Simulation summary

## La2S3 (space group Fddd)
GGA-PBEsol results
theoretical band gap E_g: 2.12 eV
measured: La2S3 (phase not stated): band gap 2.91 eV

## Sn3Br2I4 (space group P-3m1), neutral Li interstitial, 36-atom cell
GGA-PBEsol results
remark: doubtful: the moment doesn't fit the electron count, so bands are partly filled on this k-mesh
theoretical widest gap in the density of states around E_F: 1.547 eV
theoretical electronic gap between occupied and empty levels: 0.000 eV

## Al6 Ni1 Ru5 (space group P4/mmm, #123), manganese at the ruthenium position (Mn_Ru) (site 3 of 3), 1 in 20
DFT-LDA results
electronic DOS in a window of about ±0.4 eV centered on the Fermi energy: 0.627 states/eV per atom
spin polarisation of the electronic states near the Fermi level: -4.86 %
net magnetic moment of the simulation cell (spin only): 3.075 μ_B
largest local spin magnetic moment μ_spin: 2.590 μ_B

## Ti2CSb (space group P63/mmc), (10-10) surface, 5.6 Å film
r2SCAN+SOC results
electronic DOS in a window of about ±0.2 eV centered on the Fermi energy: 0.767 states/eV per atom

## At1 Ba1 Na1 O6 Sr1 (space group F-43m, #216)
DFT-LDA results
effective mass of electrons: 0.37 mₑ

## Al1 In1 Mg4 Pt2 (space group P-6m2, #187), tin at the indium position (Sn_In), 1 in 4
PET-MAD-S 1.6 (machine-learned potential) results
substitution energy: -0.02 eV

## Co2 Ni1 Rb2 S4 (space group Fmmm, #69)
vdW-DF2 results
magnetic moment per atom: 0.22 Bohr magnetons per atom

## AgGaS2 (space group Pna21), (010) surface, 11.9 Å film
GAM results
electron affinity χ: 4.05 eV